DFT results

PBEsol gives LaScCu2 in Fm-3m a formation enthalpy of -0.1 eV atom⁻¹.